{"formula": "amorphous HfO2 with 6.7 F per nm²", "case": "reaction F* + MoO2Cl2 → MoO2FCl2* (bound by one of its O in the place of that F), 1.19 nm² cell", "xc": "HSE06-D3(BJ)//r2SCAN+rVV10", "remark": "not checked against measurements; one patch of a glass that a learned potential made; the slab has a lower form", "reaction energy to the adsorbed products, relative to the separated reactants [eV]": -0.96}
{"formula": "NH2/NH-terminated amorphous Si3N4 (4.3 NH2/nm², 4.3 NH/nm²)", "case": "HfCl4 adsorbed on a full inhibitor layer of (3-aminopropyl)triethoxysilane (bound by APTES → SiC9H22NO3* + H*; 1.7 per nm²), less one molecule per cell,, 1.16 nm² surface unit cell, gas-phase pressure of 10 Pa", "xc": "transition-state theory on r2SCAN+rVV10", "remark": "not checked against measurements; one patch of a glass that a learned potential made; the slab has a lower form; with estimated vibrations", "log10 of the fractional coverage of physisorbed or chemisorbed intact molecules in equilibrium with the gas at 250 °C, not counting reactions": 0.0}
{"formula": "pristine (100) surface of TiN", "case": "reaction Mo(cht)(CO)3 → C10H7MoO3* + H* (by C-H scission, on the surface's metal atoms; Mo(cht)(CO)3 = tricarbonyl(cycloheptatriene)molybdenum) at a full inhibitor layer of trimethoxy(propyl)silane (bound by Si(nPr)(OMe)3 → SiC5H13O2* + CH3O*; 1.7 per nm²), less one molecule per cell,, slab cell with a surface area of 1.78 nm²", "xc": "r2SCAN+rVV10", "remark": "not checked against measurements; from a constrained structure, not a true saddle", "saddle-point energy relative to the isolated reactants [eV]": -0.12, "surface reaction barrier starting from the adsorbed state [eV]": 1.89, "shift of the transition-state energy by the inhibitor, inhibited less uninhibited surface, each at its best site [eV]": 0.59}
{"formula": "bare Cu(111)", "case": "reaction [C8H17O3P]H* + RuO4 → [C8H17O3P]ORuO2(OH)* at a full inhibitor layer of octylphosphonic acid (bound by OctPO3H2 → PC8H18O3* + ½ H2; 5.4 per nm²), 1.48 nm² cell, gas at 10 Pa", "xc": "transition-state theory on optB88-vdW//r2SCAN+rVV10", "remark": "not checked against measurements; with estimated vibrations", "log10 of the net rate per site in s⁻¹ at 150 °C, ignoring competing reactions": -7.2, "log10 of the net rate per site in s⁻¹ at 250 °C, ignoring competing reactions": -5.8, "log10 of the net rate per site in s⁻¹ at 350 °C, ignoring competing reactions": -5.0}
{"formula": "clean Mo(110)", "case": "MoF6 adsorbed on a full inhibitor layer of bis(dimethylamino)dimethylsilane (bound by SiMe2(NMe2)2 → SiC6H17N2* + ½ H2; 2.0 per nm²), 1.54 nm² surface unit cell, gas-phase pressure of 10 Pa", "xc": "transition-state theory on rev-vdW-DF2//r2SCAN+rVV10", "remark": "not checked against measurements; the adsorbed precursor is ionized, so this holds only at about one per cell; with estimated vibrations", "log10 of the fractional coverage of physisorbed or chemisorbed intact molecules in equilibrium with the gas at 400 °C, not counting reactions": 0.0}
{"formula": "clean Ru(0001)", "case": "reaction Ru(tmm)(CO)3 → Ru(tmm)(CO)3* (between the inhibitors; Ru(tmm)(CO)3 = tricarbonyl(trimethylenemethane)ruthenium) at a full inhibitor layer of (dimethylamino)dimethyl(octyl)silane (bound by SiMe2(nOct)(NMe2) → SiC12H28N* + ½ H2; 1.9 per nm²), less one molecule per cell,, 1.57 nm² surface unit cell, gas-phase pressure of 10 Pa", "xc": "transition-state theory on rev-vdW-DF2//r2SCAN+rVV10", "remark": "not checked against measurements; from a constrained structure, not a true saddle; the reference layer relaxed to a lower form; the top may be a constrained point on the way into the layer; with estimated vibrations", "log10 of the rate constant from the adsorbed state in s⁻¹ at 250 °C": 11.7}
{"formula": "hydroxylated hexagonal La2O3(0001) slab with a surface OH concentration of 10.0 nm⁻²", "case": "reaction Ru(tmm)(CO)3 → RuC7H6O3* (in which the surface's O-H bond parts; Ru(tmm)(CO)3 = tricarbonyl(trimethylenemethane)ruthenium) at a full inhibitor layer of aniline (bound by aniline + OH* → C6H6N* + H2O; 3.3 per nm²), less one molecule per cell,, 1.20 nm² surface unit cell, gas-phase pressure of 10 Pa", "xc": "transition-state theory on HSE06-D3(BJ)//r2SCAN+rVV10", "remark": "not checked against measurements; other bonds change too; the product can fall back, so it assumes a further step that takes 1 s; the slab has a lower form; the surface has many forms, and lower ones may exist; with estimated vibrations", "log10 of the net rate per site in s⁻¹ at 150 °C, ignoring competing reactions": -5.5, "log10 of the net rate per site in s⁻¹ at 250 °C, ignoring competing reactions": -7.3, "log10 of the net rate per site in s⁻¹ at 350 °C, ignoring competing reactions": -8.6}
{"formula": "methyl-terminated amorphous SiO2 with residual OH (2.8 Si-CH3 and 1.4 OH per nm²), a model of SiOCH", "case": "reaction O-H* + SiH(NMe2)3 → O-SiH(NMe2)2* + HNMe2 (SiH(NMe2)3 = tris(dimethylamino)silane), 1.45 nm² surface unit cell, gas-phase pressure of 10 Pa", "xc": "transition-state theory on r2SCAN+rVV10", "remark": "this method missed its lab check on sticking probabilities; one patch of a glass that a learned potential made; the slab may have a lower form", "log10 of the backward rate constant (s⁻¹) at 250 °C": 0.8}
{"formula": "bare W(110)", "case": "reaction LaCp3 → C15H14La* + H* (by C-H scission; LaCp3 = tris(cyclopentadienyl)lanthanum) at a full inhibitor layer of aniline (bound by aniline → C6H6N* + ½ H2; 2.7 per nm²), 1.48 nm² cell", "xc": "rev-vdW-DF2//r2SCAN+rVV10", "remark": "not checked against measurements; the inhibitors move aside, over an unknown barrier", "reaction energy to the adsorbed products, relative to the separated reactants [eV]": -0.40}
{"formula": "amorphous Al2O3 with 7.2 OH per nm²", "case": "MoO2Cl2 adsorbed on a full inhibitor layer of (dimethylamino)dimethyl(3,3,3-trifluoropropyl)silane (bound by SiMe2(C2H4CF3)(NMe2) + H* → SiC5H10F3* + C2H7N; 1.8 per nm²), less one molecule per cell,, 1.11 nm² cell", "xc": "optB88-vdW//r2SCAN+rVV10", "remark": "not checked against measurements; one patch of a glass that a learned potential made; the slab has a lower form", "ΔE_ads for the molecularly adsorbed state (negative = stable) [eV]": -1.53}
{"formula": "amorphous WO3 with 4.1 OH per nm² (a model of tungsten's native oxide), carrying the product of MoF6 → MoF5* + F*", "case": "reaction MoF5* + H2 → MoHF4* + HF, slab cell with a surface area of 1.46 nm²", "xc": "rev-vdW-DF2//r2SCAN+rVV10", "remark": "not checked against measurements; one patch of a glass that a learned potential made; the precursor's own reaction is doubtful", "reaction energy between isolated reactants and isolated products [eV]": 1.00, "ΔEr for non-interacting reactants going to non-interacting products, with the surface annealed [eV]": 0.88}
{"formula": "amorphous MoO3 with an OH density of 4.1 nm⁻², as a model of native Mo oxide", "case": "reaction Ru(tmm)(CO)3 → Ru(tmm)(CO)2* + CO (Ru(tmm)(CO)3 = tricarbonyl(trimethylenemethane)ruthenium) at a full inhibitor layer of aniline (bound by aniline + OH* → C6H6N* + H2O; 2.7 per nm²), less one molecule per cell,, 1.46 nm² surface unit cell, gas-phase pressure of 10 Pa", "xc": "transition-state theory on HSE06-D3(BJ)//r2SCAN+rVV10", "remark": "not checked against measurements; a structure isn't fully relaxed; from a constrained structure, not a true saddle; one patch of a glass that a learned potential made; with estimated vibrations", "log10 of the net rate per site in s⁻¹ at 150 °C, ignoring competing reactions": -14.3, "log10 of the net rate per site in s⁻¹ at 250 °C, ignoring competing reactions": -11.5, "log10 of the net rate per site in s⁻¹ at 350 °C, ignoring competing reactions": -9.5}